First-principles data

vdW-DF2 predicts that YLu3S8 (No. 1) has an E_form of -1.9 eV/atom.
WC predicts that RbVOCl4 (No. 5) (remark: doubtful: it includes the strain energy of another functional's geometry) has an E_form of -1.6 eV/atom.
PBEsol gives TaAl (No. 65) an E_form of -0.2 eV/atom. Experimentally, TaAl (phase not stated) has a formation enthalpy of -19.2 kcal/mol (298 K).
r²SCAN+D3(BJ) gives Bi4Se4ICl3 (No. 8) an E_form of -0.7 eV/atom.
SCAN predicts that Mg3PI3 (No. 6) has an E_form of -1.1 eV/atom.
HSE06 gives CoNiGa2 (No. 123) an E_form of -0.4 eV/atom.
r2SCAN predicts that K4Ba4AsP3 (P-43m) has an E_form of -0.9 eV/atom.
rVV10 predicts that Mg4HgSTe4 (No. 160) (remark: doubtful: it includes the strain energy of another functional's geometry) has an E_form of -0.8 eV/atom.